At the r2SCAN meta-GGA level, BiMgIn [F-43m] (pressure: 3 GPa) shows a theoretical band-gap energy of 0.0 eV.
At the vdW-DF2 level, Al2GaNP2 [Imm2] (remark: without LO-TO splitting) shows a highest phonon wavenumber at q = 0 (without LO–TO splitting) of 663 cm-1.
At the TPSS level, Ti2TaVGe2 [P-4m2] (on the lattice of Ti2ZrVGe2) shows a density of states within about 0.2 eV of the Fermi energy of 0.610 states/eV per atom.
At the r2SCAN+rVV10 level, Ni2IrLa2 [Immm] shows a formation energy from the elements of -0.5 eV/atom.
According to MACE-MPA-0 (machine-learned potential), ZnBiP [I212121] (remark: without LO-TO splitting) has a highest phonon wavenumber at q = 0 (without LO–TO splitting) of 268 cm-1.
According to MACE-MPA-0 (machine-learned potential), AlRhPt2 [P4/mmm] has a cell volume per atom of 15 A^3/atom.
At the evGW0@r2SCAN level, IrLiCs2Cl6 [P-3m1] shows a theoretical lowest direct bandgap of 5.147 eV.
According to DFT (PBEsol), Cu6CdSi [P-6m2] has a lowest Γ-point phonon frequency excluding acoustic modes (imaginary reported as negative) of 75.94 cm-1, a phonon-limited in-plane resistivity ρab at 300 K of 10.52 μΩ cm, a c-axis electron-phonon resistivity at 300 K of 6.335 μΩ cm, a λep of 0.339 and an electron MFP at 300 K of 11.84 nm.
According to MACE-MPA-0 (machine-learned potential), LaHf2Hg3In6 [C2/m] has a bulk modulus K of 60 GPa.
According to rev-vdW-DF2, Bi3SbO4F4 [Cm] (remark: doubtful: it includes the strain energy of another functional's geometry) has a formation energy from the elements of -2.0 eV/atom.
At the DFT (PBEsol) level, SiMoO5 [C2/c] shows a cell volume per atom of 13 A^3/atom.
According to r2SCAN meta-GGA, Al6GaP4As3 [R3m] (-1% (11-20) biaxial strain) has a strain energy per atom of 2.403 meV per atom and a mean biaxial stress (tension positive) of -1.806 GPa.
At the WC level, Zn3CdSe4 [Pm] (remark: doubtful: it includes the strain energy of another functional's geometry) shows a formation energy from the elements of -0.6 eV/atom.
According to HSE06 hybrid DFT, Sc2N [P6_3mc] (+2.4% (11-20) biaxial strain) has a theoretical band-gap energy of 0.0 eV.
At the DFT (PBEsol) level, EuMg2As2 [P-3m1] (-0.5% (0001) biaxial strain) shows a magnetic moment per atom of 1.4 μB per atom.
At the optB88-vdW level, Zn2LiNaAg2Se4 [C222] (at the lattice parameters of K2NaLiZn2Se4) shows a theoretical band-gap energy of 0.0 eV.
At the optB88-vdW level, In4GaAs3Sb2 [R3m] (+1% biaxial strain in the (11-20) plane) shows a strain energy per atom of 1.560 meV per atom and a mean biaxial stress (tension positive) of 0.767 GPa.
According to r2SCAN meta-GGA, SnSi7 [Cmm2] has a theoretical band-gap energy of 0.3 eV.
At the SCAN+rVV10 level, tetragonal platinum monosulfide shows a theoretical band-gap energy of 0.8 eV. In the lab, PtS (P42/mmc) shows an optical gap of 0.8 eV (298 K).
According to r2SCAN+D3(BJ), Zn4ScCa [Pmmm] (+1% (001) biaxial strain) has a density of states within about 0.2 eV of the Fermi energy of 0.506 states/eV per atom, a strain energy per atom of 1.586 meV per atom and a mean biaxial stress (tension positive) of 1.350 GPa.
At the r2SCAN meta-GGA level, GaSnCsF6 [P1] (uniaxially strained by -1.2% along [001]) (remark: doubtful) shows a theoretical lowest direct bandgap of 5.310 eV.
At the r2SCAN meta-GGA level, Ga2BaSb [P4mm] shows a theoretical band-gap energy of 0.0 eV.
At the r2SCAN meta-GGA level, YScO4 [Cm] shows a formation energy from the elements of -3.2 eV/atom.
At the rVV10 level, W4Se3STe4 [Cm] shows a bulk modulus K of 43 GPa.
According to DFT-LDA, Pd4Se3S5 [P3m1] (remark: doubtful: it includes the strain energy of another functional's geometry) has a mixing enthalpy with respect to P-3m1 PdSe2 and P-3m1 PdS2 of 2.201 meV per atom.
At the r2SCAN meta-GGA level, CdAg2GeS2Te2 [Fmm2] (remark: without LO-TO splitting) shows a highest phonon wavenumber at q = 0 (without LO–TO splitting) of 322 cm-1.
According to DFT (PBEsol), Mg5SeTe4 [I-4m2] (-2% (001) biaxial strain) has a strain energy per atom of 2.881 meV per atom and a mean biaxial stress (tension positive) of -0.734 GPa.
According to r2SCAN+D4, AuAgSr2PSb [Cm] has a formation energy from the elements of -0.9 eV/atom.
According to r2SCAN meta-GGA, Mo2RhNi [P4/mmm] has a density of states within about 0.2 eV of the Fermi energy of 0.809 states/eV per atom, an average Fermi velocity of 3.534 10⁵ m/s, a direction-averaged Drude plasma frequency of 5.940 eV, a basal-plane Drude plasma energy ħω_p of 6.314 eV, a free-carrier plasma energy in the c direction of 5.110 eV and an orientationally averaged ρλ figure of merit of 8.817 10⁻¹⁶ Ω m².
At the r2SCAN meta-GGA level, β-copper mercury iodide (uniaxially strained by +1.5% along [001]) shows a strain energy per atom of 0.355 meV per atom and a tension-positive uniaxial stress of 0.231 GPa.
According to G0W0+BSE, TlCs3F4 [R3m] has a lowest direct exciton binding energy of 1.615 eV, a lowest dipole-allowed exciton energy of 5.695 eV and a real part of the complex refractive index at 589 nm with excitonic effects of 1.663.
At the HSE06 hybrid DFT level, CuNiRuTa [Pmmm] shows a θD^el of 409.1 K.